First-principles data

Within PBEsol, the tetragonal SiU3 (101) surface (I4/mcm) (4.8 Å thick film) is found to have an E_surf of 1.90 J/m².
the tetragonal Au6NiPd (100) surface (I4/mmm) (6.0 Å thick film) was studied in r²SCAN (remark: doubtful), where its E_vac − EF equals 5.14 eV.
Within HSE06, a (100) film of CuFeSb (~8 Å thick, outermost Cu replaced by Ag) is found to have a magnetic moment per atom of 1.00 μB/atom.
Within r²SCAN, the (110) surface of Zr8Au (I4/mmm) (13.5 Å film) is found to have an average DOS within approximately ±0.2 eV of the Fermi level of 1.445 states/eV per atom.